Simulation summary

thermal ALD of Al₃Ti on Al-terminated Al₃Ti(110) using Ti(CH₃CH(CH₃)O)4 followed by Al(CH₃)₃ and then H₂, doses: 10 Pa for 2 s then 100 Pa for 10 s then 100 Pa for 10 s, with 5 s purges by a mean-field microkinetic model on r²SCAN+rVV10//rev-vdW-DF2 (worse than guessing on published processes) (remark: this model missed its lab check; the model has no sink for the precursor's carbon, so any that stays limits growth; saturation is unsure, as dense layers rebuild the surface; the cycles deposit an excess of the co-reactant's metal, with solid Al2O3 favoured; the co-reactant alone keeps depositing its own metal) => net growth per cycle of aluminum at a deposition temperature of 400 °C 63 atoms/nm², net growth per cycle of titanium at a deposition temperature of 400 °C 0.00 atoms/nm²
thermal ALD cycle Ta(CH₃)₃Cl₂ → purge → Al(C₂H₅)₃ → purge for Al₃Ta on the Al-terminated (110) surface of Al₃Ta, doses: 10 Pa for 2 s then 100 Pa for 10 s, with 5 s purges by a mean-field microkinetic model on r²SCAN+rVV10//rev-vdW-DF2 (worse than guessing on published processes) (remark: this model missed its lab check; growth from the precursor alone may be false; the model has no sink for the precursor's carbon, so any that stays limits growth; saturation is unsure, as dense layers rebuild the surface; no growth of Al3Ta, with solid TaC favoured; that may be false, as this functional puts deposition too far uphill; not yet steady) => net growth per cycle of aluminum at a deposition temperature of 100 °C -0.034 atoms/nm², net growth per cycle of tantalum at a deposition temperature of 100 °C 0.020 atoms/nm²
thermal ALD of CoAl on Al/Co-terminated CoAl(110) from CoCp2, then AlCl3, then H2, doses: 10 Pa for 2 s then 100 Pa for 10 s then 100 Pa for 10 s, with 5 s purges by a mean-field microkinetic model on optB88-vdW//rev-vdW-DF2 (worse than guessing on published processes) (remark: this model missed its lab check; the model has no sink for the precursor's carbon, so any that stays limits growth; self-limited growth, off the film's composition, with solid C favoured) => net growth per cycle of aluminum at a deposition temperature of 400 °C 0.062 atoms/nm², net growth per cycle of cobalt at a deposition temperature of 400 °C 0.62 atoms/nm²
thermal ALD of TiAl on Al-terminated γ-TiAl(110) from TiBr4, then AlH3(N(CH3)3), doses: 10 Pa for 2 s then 100 Pa for 10 s, with 5 s purges by a mean-field microkinetic model on RPBE//rev-vdW-DF2 (worse than guessing on published processes) (remark: this model missed its lab check; some by-products' volatility is assumed; the cycles deposit an excess of the co-reactant's metal; the amount may depend on the film's assumed reach; the co-reactant alone keeps depositing its own metal) => net growth per cycle of aluminum at a deposition temperature of 400 °C 550 atoms/nm², net growth per cycle of titanium at a deposition temperature of 400 °C 0.00 atoms/nm²
thermal ALD of IrAl on Al/Ir-terminated IrAl(110) using IrCl(CO)₃ and then Al(CH₃)₃, doses: 10 Pa for 2 s then 100 Pa for 10 s, with 5 s purges by a mean-field microkinetic model on rev-vdW-DF2 (worse than guessing on published processes) (remark: this model missed its lab check; growth from the precursor alone may be false; the model has no sink for the precursor's carbon, so any that stays limits growth; saturation is unsure, as dense layers rebuild the surface; unlimited, CVD-like growth from an endless supply of gas, with solid C favoured; not yet steady) => net growth per cycle of aluminum at a deposition temperature of 400 °C 1.7 atoms/nm², net growth per cycle of iridium at a deposition temperature of 400 °C 1.7 atoms/nm²
thermal ALD of CuAl2 on Al-terminated θ-CuAl2(001) from Cu(hfac)(vtms), then Al(CH3CH(CH2)CH3)3, doses: 10 Pa for 2 s then 100 Pa for 10 s, with 5 s purges, hfac: hexafluoroacetylacetonate, vtms: vinyltrimethylsilane, SiC5H12 by a mean-field microkinetic model on rev-vdW-DF2 (worse than guessing on published processes) (remark: this model missed its lab check; the model has no sink for the precursor's carbon, so any that stays limits growth; saturation is unsure, as dense layers rebuild the surface; no growth of CuAl2, with solid Al2O3 favoured; that may be false, as this functional puts deposition too far uphill; the co-reactant alone keeps depositing its own metal) => net growth per cycle of aluminum at a deposition temperature of 100 °C 0.00 atoms/nm², net growth per cycle of copper at a deposition temperature of 100 °C 0.00 atoms/nm², net growth per cycle of aluminum at a deposition temperature of 200 °C 0.00 atoms/nm², net growth per cycle of copper at a deposition temperature of 200 °C 0.00 atoms/nm²
thermal ALD of RhAl on Al/Rh-terminated RhAl(110) from Rh(Me-amd)(CO)2, then Al(N(CH3)2)3, then H2, doses: 10 Pa for 2 s then 100 Pa for 10 s then 100 Pa for 10 s, with 5 s purges, Me-amd: N,N'-dimethylacetamidinate by a mean-field microkinetic model on RPBE//rev-vdW-DF2 (worse than guessing on published processes) (remark: this model missed its lab check; growth from the precursor alone may be false; the precursor already loosens a ligand as it lands; the model has no sink for the precursor's carbon, so any that stays limits growth; unlimited, CVD-like growth from an endless supply of gas, off the film's composition, with solid C favoured) => net growth per cycle of aluminum at a deposition temperature of 400 °C 0.43 atoms/nm², net growth per cycle of rhodium at a deposition temperature of 400 °C 40000 atoms/nm²
Ni(acac)2/AlI₃/H₂ thermal ALD process for NiAl on Al/Ni-terminated NiAl(110), doses: 10 Pa for 2 s then 100 Pa for 10 s then 100 Pa for 10 s, with 5 s purges, acac: acetylacetonate by a mean-field microkinetic model on RPBE//rev-vdW-DF2 (worse than guessing on published processes) (remark: this model missed its lab check; the model has no sink for the precursor's carbon, so any that stays limits growth; saturation is unsure, as dense layers rebuild the surface; no growth of NiAl; that may be false, as this functional puts deposition too far uphill) => net growth per cycle of aluminum at a deposition temperature of 400 °C 0.00 atoms/nm², net growth per cycle of nickel at a deposition temperature of 400 °C 0.00 atoms/nm²